{"formula": "Nb8Pd", "sg": "Fmmm", "case": "(001) surface, 13.7 Å film", "xc": "r2SCAN", "work function Φ [eV]": 4.57}
{"formula": "Ta3In", "case": "(110) film, about 7 Å thick, with Cd for the outermost In", "xc": "mBEEF", "work function Φ [eV]": 4.72}
{"formula": "Mg4NbPd5(110) slab", "sg": "P4/mmm", "case": "film thickness 8.3 Å", "xc": "r2SCAN", "work function Φ [eV]": 4.10}
{"formula": "TlFeSe2(100) slab", "sg": "C2/m", "case": "film thickness 5.1 Å", "xc": "PBEsol", "work function Φ [eV]": 4.05}
{"formula": "SrCaGe(110) slab", "sg": "F-43m", "case": "film thickness 7.8 Å", "xc": "PBEsol+D3(BJ)", "work function Φ [eV]": 2.45}
{"formula": "Ni3Cu2Al", "sg": "P-3m1", "case": "(0001) surface, 6.2 Å film", "xc": "PBEsol", "work function Φ [eV]": 5.05}
{"formula": "Ca2RhN2(001) slab", "sg": "I4/mmm", "case": "film thickness 12.2 Å", "xc": "HSE06", "work function Φ [eV]": 2.45}
{"formula": "Nb5Au(100) slab", "sg": "Cmmm", "case": "film thickness 9.2 Å", "xc": "vdW-DF3-opt1", "work function Φ [eV]": 4.69}
{"formula": "ScZr3In3", "case": "(0001)-oriented slab, slab thickness of about 12 Å, surface indexed in the ordered cell", "xc": "PBEsol", "work function Φ [eV]": 4.01}
{"formula": "Mg4In2N(110) slab", "sg": "I41/amd", "case": "film thickness 4.6 Å", "xc": "LDA", "work function Φ [eV]": 3.88}
{"formula": "CrIr(101) slab", "sg": "P4/mmm", "case": "film thickness 6.4 Å", "xc": "PBEsol+SOC", "remark": "doubtful", "work function Φ [eV]": 5.18}
{"formula": "Y2Au2Sn(101) slab", "sg": "P42/mnm", "case": "film thickness 10.7 Å", "xc": "PBEsol", "work function Φ [eV]": 3.49}
{"formula": "monoclinic Pt3Si(010) slab", "case": "film thickness 7.8 Å", "xc": "r2SCAN", "work function Φ [eV]": 5.12}
{"formula": "YAlSi", "sg": "I41md", "case": "(110) surface, 5.7 Å film", "xc": "PBEsol", "work function Φ [eV]": 3.92}
{"formula": "K2RuCl4Br2(100) slab", "sg": "I4/mmm", "case": "film thickness 10.4 Å", "xc": "PBEsol", "work function Φ [eV]": 5.88}
{"formula": "Ti6C2N(100) slab", "sg": "P42/mnm", "case": "film thickness 7.4 Å", "xc": "HISS", "work function Φ [eV]": 3.01}